Relaxed structures from a DFT study of these cases, among others:
- a bilayer of GaSe-type Ga2SSe (S-Ga-Ga-Se from the bottom) on HfS2 in AbC AbbA stacking; sites lettered from the bottom, anions in capitals, strained to a common lattice
- a bilayer of GaSe-type Ga2SSe (S-Ga-Ga-Se from the bottom) on HfS2 in AbC BccB stacking; sites lettered from the bottom, anions in capitals, strained to a common lattice
- a bilayer of GaSe-type Ga2SSe (S-Ga-Ga-Se from the bottom) on HfS2 midway between AbC AbbA and AbC BccB stacking; sites lettered from the bottom, anions in capitals, strained to a common lattice
- a bilayer of GaSe-type Ga2SSe (S-Ga-Ga-Se from the bottom) on HfS2 in AbC CaaC stacking; sites lettered from the bottom, anions in capitals, strained to a common lattice
- a bilayer of GaSe-type Ga2SSe (S-Ga-Ga-Se from the bottom) on HfS2 sliding from AbC AbbA to AbC BccB stacking; sites lettered from the bottom, anions in capitals, strained to a common lattice
- a bilayer of GaSe-type Ga2SSe (S-Ga-Ga-Se from the bottom) on HfS2 with its upper layer shifted 1/6 of the cell's long diagonal from AbC CaaC stacking; sites lettered from the bottom, anions in capitals, strained to a common lattice
- a bilayer of GaSe-type Ga2SSe (S-Ga-Ga-Se from the bottom) on HfS2 with its upper layer shifted 5/12 of the cell's long diagonal from AbC CaaC stacking; sites lettered from the bottom, anions in capitals, strained to a common lattice
- a bilayer of GaSe-type Ga2SSe (S-Ga-Ga-Se from the bottom) on HfS2 with its upper layer shifted 7/12 of the cell's long diagonal from AbC CaaC stacking; sites lettered from the bottom, anions in capitals, strained to a common lattice

They can include metastable forms, forms that only their symmetry keeps from distorting, and reference structures, such as a clean host or a free molecule. Many lattices were held, and may come from another functional.

A free-standing sheet (2 Ga, 1 Hf, 3 S and 1 Se atoms), relaxed in r2SCAN+rVV10:
7
Lattice="3.1575 -1.823 0 3.1575 1.823 0 0 0 25" pbc="T T F"
S 0 0 6.863
Hf 2.105 0 8.293
S 4.21 0 9.722
S 4.21 0 13.428
Ga 0 0 14.473
Ga 0 0 16.907
Se 4.21 0 18.116

A free-standing sheet (2 Ga, 1 Hf, 3 S and 1 Se atoms), relaxed in r2SCAN+rVV10 with the layers' lateral shift held:
7
Lattice="3.1575 -1.823 0 3.1575 1.823 0 0 0 25" pbc="T T F"
S 0.001 0 7.003
Hf 2.107 0 8.432
S 4.207 0 9.861
S 5.276 0 13.304
Ga 1.061 0 14.348
Ga 1.041 0 16.782
Se 5.251 0 17.991

A free-standing sheet (2 Ga, 1 Hf, 3 S and 1 Se atoms), relaxed in r2SCAN+rVV10:
7
Lattice="3.1575 -1.823 0 3.1575 1.823 0 0 0 25" pbc="T T F"
S 0 0 7.175
Hf 2.105 0 8.604
S 4.21 0 10.034
S 0 0 13.109
Ga 2.105 0 14.152
Ga 2.105 0 16.586
Se 0 0 17.796

A free-standing sheet (2 Ga, 1 Hf, 3 S and 1 Se atoms), relaxed in r2SCAN+rVV10 with the layers' lateral shift held:
7
Lattice="3.1575 -1.823 0 3.1575 1.823 0 0 0 25" pbc="T T F"
S 6.314 0 7.142
Hf 2.104 0 8.571
S 4.211 0 10.001
S 0.52 0 13.152
Ga 2.628 0 14.195
Ga 2.636 0 16.629
Se 0.531 0 17.838

A free-standing sheet (2 Ga, 1 Hf, 3 S and 1 Se atoms), relaxed in r2SCAN+rVV10 with the layers' lateral shift held:
7
Lattice="3.1575 -1.823 0 3.1575 1.823 0 0 0 25" pbc="T T F"
S 6.314 0 7.101
Hf 2.106 0 8.531
S 4.21 0 9.96
S 1.051 0 13.187
Ga 3.158 0 14.231
Ga 3.157 0 16.665
Se 1.053 0 17.874

A free-standing sheet (2 Ga, 1 Hf, 3 S and 1 Se atoms), relaxed in r2SCAN+rVV10 with the layers' lateral shift held:
7
Lattice="3.1575 -1.823 0 3.1575 1.823 0 0 0 25" pbc="T T F"
S 0 0 7.108
Hf 2.106 0 8.538
S 4.209 0 9.967
S 1.583 0 13.177
Ga 3.688 0 14.22
Ga 3.679 0 16.654
Se 1.575 0 17.863

A free-standing sheet (2 Ga, 1 Hf, 3 S and 1 Se atoms), relaxed in r2SCAN+rVV10:
7
Lattice="3.1575 -1.823 0 3.1575 1.823 0 0 0 25" pbc="T T F"
S 0 0 7.121
Hf 2.105 0 8.55
S 4.21 0 9.979
S 2.105 0 13.15
Ga 4.21 0 14.193
Ga 4.21 0 16.627
Se 2.105 0 17.837

A free-standing sheet (2 Ga, 1 Hf, 3 S and 1 Se atoms), relaxed in r2SCAN+rVV10 with the layers' lateral shift held:
7
Lattice="3.1575 -1.823 0 3.1575 1.823 0 0 0 25" pbc="T T F"
S 0 0 6.993
Hf 2.102 0 8.423
S 4.213 0 9.852
S 3.145 0 13.311
Ga 5.253 0 14.355
Ga 5.273 0 16.789
Se 3.168 0 17.999

A free-standing sheet (2 Ga, 1 Hf, 3 S and 1 Se atoms), relaxed in rev-vdW-DF2:
7
Lattice="3.1648 -1.8272 0 3.1648 1.8272 0 0 0 25" pbc="T T F"
S 0 0 6.876
Hf 2.11 0 8.313
S 4.22 0 9.75
S 4.22 0 13.359
Ga 0 0 14.428
Ga 0 0 16.878
Se 4.22 0 18.118

A free-standing sheet (2 Ga, 1 Hf, 3 S and 1 Se atoms), relaxed in rev-vdW-DF2 with the layers' lateral shift held:
7
Lattice="3.1648 -1.8272 0 3.1648 1.8272 0 0 0 25" pbc="T T F"
S 0 0 7.001
Hf 2.113 0 8.438
S 4.217 0 9.875
S 5.289 0 13.245
Ga 1.064 0 14.314
Ga 1.043 0 16.765
Se 5.263 0 18.004

A free-standing sheet (2 Ga, 1 Hf, 3 S and 1 Se atoms), relaxed in rev-vdW-DF2:
7
Lattice="3.1648 -1.8272 0 3.1648 1.8272 0 0 0 25" pbc="T T F"
S 0 0 7.173
Hf 2.11 0 8.609
S 4.22 0 10.048
S 0 0 13.049
Ga 2.11 0 14.119
Ga 2.11 0 16.569
Se 0 0 17.809

A free-standing sheet (2 Ga, 1 Hf, 3 S and 1 Se atoms), relaxed in rev-vdW-DF2 with the layers' lateral shift held:
7
Lattice="3.1648 -1.8272 0 3.1648 1.8272 0 0 0 25" pbc="T T F"
S 6.329 0 7.141
Hf 2.109 0 8.578
S 4.221 0 10.016
S 0.519 0 13.091
Ga 2.632 0 14.16
Ga 2.644 0 16.61
Se 0.534 0 17.85

A free-standing sheet (2 Ga, 1 Hf, 3 S and 1 Se atoms), relaxed in rev-vdW-DF2 with the layers' lateral shift held:
7
Lattice="3.1648 -1.8272 0 3.1648 1.8272 0 0 0 25" pbc="T T F"
S 6.329 0 7.098
Hf 2.111 0 8.534
S 4.22 0 9.972
S 1.053 0 13.129
Ga 3.165 0 14.198
Ga 3.166 0 16.649
Se 1.056 0 17.888

A free-standing sheet (2 Ga, 1 Hf, 3 S and 1 Se atoms), relaxed in rev-vdW-DF2 with the layers' lateral shift held:
7
Lattice="3.1648 -1.8272 0 3.1648 1.8272 0 0 0 25" pbc="T T F"
S 0 0 7.097
Hf 2.112 0 8.533
S 4.218 0 9.971
S 1.587 0 13.124
Ga 3.697 0 14.193
Ga 3.688 0 16.644
Se 1.578 0 17.883

A free-standing sheet (2 Ga, 1 Hf, 3 S and 1 Se atoms), relaxed in rev-vdW-DF2:
7
Lattice="3.1648 -1.8272 0 3.1648 1.8272 0 0 0 25" pbc="T T F"
S 0 0 7.107
Hf 2.11 0 8.543
S 4.22 0 9.98
S 2.11 0 13.099
Ga 4.22 0 14.169
Ga 4.22 0 16.619
Se 2.11 0 17.859

A free-standing sheet (2 Ga, 1 Hf, 3 S and 1 Se atoms), relaxed in rev-vdW-DF2 with the layers' lateral shift held:
7
Lattice="3.1648 -1.8272 0 3.1648 1.8272 0 0 0 25" pbc="T T F"
S 0 0 6.989
Hf 2.107 0 8.426
S 4.223 0 9.863
S 3.151 0 13.254
Ga 5.265 0 14.323
Ga 5.286 0 16.774
Se 3.177 0 18.013

A free-standing sheet (2 Ga, 1 Hf, 3 S and 1 Se atoms), relaxed in optB86b-vdW:
7
Lattice="3.159 -1.8239 0 3.159 1.8239 0 0 0 25" pbc="T T F"
S 0 0 6.876
Hf 2.106 0 8.315
S 4.212 0 9.755
S 4.212 0 13.36
Ga 0 0 14.432
Ga 0 0 16.877
Se 4.212 0 18.119

A free-standing sheet (2 Ga, 1 Hf, 3 S and 1 Se atoms), relaxed in optB86b-vdW with the layers' lateral shift held:
7
Lattice="3.159 -1.8239 0 3.159 1.8239 0 0 0 25" pbc="T T F"
S 0.001 0 7
Hf 2.109 0 8.44
S 4.209 0 9.88
S 5.28 0 13.247
Ga 1.063 0 14.318
Ga 1.04 0 16.764
Se 5.252 0 18.006

A free-standing sheet (2 Ga, 1 Hf, 3 S and 1 Se atoms), relaxed in optB86b-vdW:
7
Lattice="3.159 -1.8239 0 3.159 1.8239 0 0 0 25" pbc="T T F"
S 0 0 7.169
Hf 2.106 0 8.608
S 4.212 0 10.05
S 0 0 13.054
Ga 2.106 0 14.125
Ga 2.106 0 16.571
Se 0 0 17.812

A free-standing sheet (2 Ga, 1 Hf, 3 S and 1 Se atoms), relaxed in optB86b-vdW with the layers' lateral shift held:
7
Lattice="3.159 -1.8239 0 3.159 1.8239 0 0 0 25" pbc="T T F"
S 6.317 0 7.135
Hf 2.106 0 8.575
S 4.214 0 10.016
S 0.518 0 13.097
Ga 2.628 0 14.168
Ga 2.639 0 16.614
Se 0.533 0 17.855

A free-standing sheet (2 Ga, 1 Hf, 3 S and 1 Se atoms), relaxed in optB86b-vdW with the layers' lateral shift held:
7
Lattice="3.159 -1.8239 0 3.159 1.8239 0 0 0 25" pbc="T T F"
S 6.317 0 7.095
Hf 2.107 0 8.534
S 4.212 0 9.975
S 1.051 0 13.133
Ga 3.159 0 14.204
Ga 3.16 0 16.65
Se 1.054 0 17.892

A free-standing sheet (2 Ga, 1 Hf, 3 S and 1 Se atoms), relaxed in optB86b-vdW with the layers' lateral shift held:
7
Lattice="3.159 -1.8239 0 3.159 1.8239 0 0 0 25" pbc="T T F"
S 0 0 7.095
Hf 2.108 0 8.535
S 4.211 0 9.975
S 1.584 0 13.127
Ga 3.69 0 14.198
Ga 3.681 0 16.644
Se 1.575 0 17.885

A free-standing sheet (2 Ga, 1 Hf, 3 S and 1 Se atoms), relaxed in optB86b-vdW:
7
Lattice="3.159 -1.8239 0 3.159 1.8239 0 0 0 25" pbc="T T F"
S 0 0 7.103
Hf 2.106 0 8.542
S 4.212 0 9.983
S 2.106 0 13.104
Ga 4.212 0 14.175
Ga 4.212 0 16.621
Se 2.106 0 17.862

A free-standing sheet (2 Ga, 1 Hf, 3 S and 1 Se atoms), relaxed in optB86b-vdW with the layers' lateral shift held:
7
Lattice="3.159 -1.8239 0 3.159 1.8239 0 0 0 25" pbc="T T F"
S 0 0 6.989
Hf 2.103 0 8.429
S 4.216 0 9.869
S 3.145 0 13.255
Ga 5.255 0 14.326
Ga 5.277 0 16.772
Se 3.171 0 18.014

A free-standing sheet (2 Ga, 1 Hf, 3 S and 1 Se atoms), relaxed in LDA:
7
Lattice="3.1116 -1.7965 0 3.1116 1.7965 0 0 0 25" pbc="T T F"
S 0 0 6.964
Hf 2.074 0 8.393
S 4.149 0 9.823
S 4.149 0 13.359
Ga 0 0 14.414
Ga 0 0 16.82
Se 4.149 0 18.04

A free-standing sheet (2 Ga, 1 Hf, 3 S and 1 Se atoms), relaxed in LDA with the layers' lateral shift held:
7
Lattice="3.1116 -1.7965 0 3.1116 1.7965 0 0 0 25" pbc="T T F"
S 0 0 7.104
Hf 2.077 0 8.533
S 4.147 0 9.964
S 5.196 0 13.235
Ga 1.044 0 14.29
Ga 1.028 0 16.695
Se 5.177 0 17.915

A free-standing sheet (2 Ga, 1 Hf, 3 S and 1 Se atoms), relaxed in LDA:
7
Lattice="3.1116 -1.7965 0 3.1116 1.7965 0 0 0 25" pbc="T T F"
S 0 0 7.308
Hf 2.074 0 8.737
S 4.149 0 10.171
S 0 0 13.017
Ga 2.074 0 14.072
Ga 2.074 0 16.477
Se 0 0 17.698

A free-standing sheet (2 Ga, 1 Hf, 3 S and 1 Se atoms), relaxed in LDA with the layers' lateral shift held:
7
Lattice="3.1116 -1.7965 0 3.1116 1.7965 0 0 0 25" pbc="T T F"
S 6.222 0 7.264
Hf 2.074 0 8.693
S 4.15 0 10.126
S 0.51 0 13.067
Ga 2.588 0 14.122
Ga 2.6 0 16.528
Se 0.526 0 17.748

A free-standing sheet (2 Ga, 1 Hf, 3 S and 1 Se atoms), relaxed in LDA with the layers' lateral shift held:
7
Lattice="3.1116 -1.7965 0 3.1116 1.7965 0 0 0 25" pbc="T T F"
S 6.222 0 7.212
Hf 2.076 0 8.64
S 4.149 0 10.073
S 1.035 0 13.112
Ga 3.112 0 14.167
Ga 3.112 0 16.573
Se 1.038 0 17.793

A free-standing sheet (2 Ga, 1 Hf, 3 S and 1 Se atoms), relaxed in LDA with the layers' lateral shift held:
7
Lattice="3.1116 -1.7965 0 3.1116 1.7965 0 0 0 25" pbc="T T F"
S 6.222 0 7.208
Hf 2.076 0 8.637
S 4.148 0 10.069
S 1.559 0 13.11
Ga 3.634 0 14.165
Ga 3.626 0 16.57
Se 1.552 0 17.79

A free-standing sheet (2 Ga, 1 Hf, 3 S and 1 Se atoms), relaxed in LDA:
7
Lattice="3.1116 -1.7965 0 3.1116 1.7965 0 0 0 25" pbc="T T F"
S 0 0 7.219
Hf 2.074 0 8.647
S 4.149 0 10.079
S 2.074 0 13.085
Ga 4.149 0 14.14
Ga 4.149 0 16.545
Se 2.074 0 17.766

A free-standing sheet (2 Ga, 1 Hf, 3 S and 1 Se atoms), relaxed in LDA with the layers' lateral shift held:
7
Lattice="3.1116 -1.7965 0 3.1116 1.7965 0 0 0 25" pbc="T T F"
S 0.001 0 7.089
Hf 2.071 0 8.518
S 4.151 0 9.948
S 3.103 0 13.247
Ga 5.179 0 14.302
Ga 5.194 0 16.707
Se 3.119 0 17.927

A free-standing sheet (2 Ga, 1 Hf, 3 S and 1 Se atoms), relaxed in r2SCAN+rVV10 with the layers' lateral shift held:
7
Lattice="3.1575 -1.823 0 3.1575 1.823 0 0 0 25" pbc="T T F"
S 3.157 1.822 7.06
Hf 2.105 -0.002 8.49
S 4.21 0.003 9.919
S 1.052 0.443 13.239
Ga 3.159 0.447 14.283
Ga 3.157 0.466 16.717
Se 1.052 0.467 17.926
